free-standing monolayer h-BN with one H-functionalized pore (six-atom ring vacancy, one H at each of the 6 rim sites) and a single NO molecule on the sheet, activated complex for permeation by r2SCAN+rVV10 (remark: the molecule can also react with the sheet; within the noise) -> ν_harm of the permeant's 5th highest vibration with the membrane immobilised 72 1/cm
one Kr atom on free-standing graphene with a ten-atom hole (two fused rings) whose 8 rim atoms each carry one H, activated complex for permeation by r2SCAN+rVV10 (remark: within the noise) -> harmonic frequency of the adsorbate's 2nd highest mode (frozen substrate) 84 1/cm, real wavenumber along the path with the sheet held still 13 cm-1
one bromine atom on suspended graphene containing a single carbon vacancy, landing-site geometry by r2SCAN+rVV10 -> harmonic wavenumber ν̃ of the highest-frequency guest mode (rigid membrane) 239 1/cm, harmonic frequency of the adsorbate's 2nd highest mode (frozen substrate) 106 1/cm
one sulfur atom on free-standing single-layer hexagonal BN containing a single nitrogen vacancy, the relaxed defect's two sides differ, and one is called the upper, where it lands from above by r2SCAN+rVV10 -> harmonic wavenumber ν̃ of the highest-frequency guest mode (rigid membrane) 376 1/cm, harmonic frequency of the adsorbate's 2nd highest mode (frozen substrate) 374 1/cm, guest harmonic frequency ω (mode 3 in descending order, sheet held stationary) 338 1/cm
single HCl molecule on freestanding graphene with a pore formed by removing two fused rings (ten carbons) and capping each of the 8 edge atoms with one H, activated complex for permeation by r2SCAN+rVV10 -> harmonic wavenumber ν̃ of the highest-frequency guest mode (rigid membrane) 2873 1/cm, harmonic frequency of the adsorbate's 2nd highest mode (frozen substrate) 304 1/cm, guest harmonic frequency ω (mode 3 in descending order, sheet held stationary) 209 1/cm, ν_harm of the permeant's 4th highest vibration with the membrane immobilised 146 1/cm
one Ar atom on free-standing pristine monolayer 1H-WS2, at the transition state for passing through by r2SCAN+rVV10 -> harmonic wavenumber ν̃ of the highest-frequency guest mode (rigid membrane) 487 1/cm, harmonic frequency of the adsorbate's 2nd highest mode (frozen substrate) 486 1/cm, real wavenumber along the path with the sheet held still 228 cm-1
one F atom on free-standing pristine monolayer 1H-WS2, where it lands by r2SCAN+rVV10 (remark: within the noise) -> harmonic frequency of the adsorbate's 2nd highest mode (frozen substrate) 82 1/cm, guest harmonic frequency ω (mode 3 in descending order, sheet held stationary) 62 1/cm
one Cl atom on free-standing pristine hexagonal bilayer SiO2, at the transition state for passing through by r2SCAN+rVV10 -> harmonic wavenumber ν̃ of the highest-frequency guest mode (rigid membrane) 226 1/cm, harmonic frequency of the adsorbate's 2nd highest mode (frozen substrate) 207 1/cm
one Kr atom on free-standing pristine hexagonal bilayer SiO2, at the transition state for passing through by r2SCAN+rVV10 -> harmonic wavenumber ν̃ of the highest-frequency guest mode (rigid membrane) 195 1/cm, harmonic frequency of the adsorbate's 2nd highest mode (frozen substrate) 194 1/cm
one F atom on free-standing monolayer h-BN with a single B vacancy, where it lands by r2SCAN+rVV10 -> harmonic wavenumber ν̃ of the highest-frequency guest mode (rigid membrane) 668 1/cm, harmonic frequency of the adsorbate's 2nd highest mode (frozen substrate) 279 1/cm, guest harmonic frequency ω (mode 3 in descending order, sheet held stationary) 190 1/cm
free-standing graphene sheet with one Ne atom on it and a V6 pore (one missing hexagon) whose 6 edge atoms are replaced by O, activated complex for permeation by r2SCAN+rVV10 (remark: within the noise) -> harmonic frequency of the adsorbate's 2nd highest mode (frozen substrate) 96 1/cm, imaginary frequency along the path in the rigid-sheet approximation 34 1/cm
one F atom on free-standing graphene with a single C vacancy, where it lands by r2SCAN+rVV10 -> harmonic wavenumber ν̃ of the highest-frequency guest mode (rigid membrane) 719 1/cm, harmonic frequency of the adsorbate's 2nd highest mode (frozen substrate) 311 1/cm, guest harmonic frequency ω (mode 3 in descending order, sheet held stationary) 257 1/cm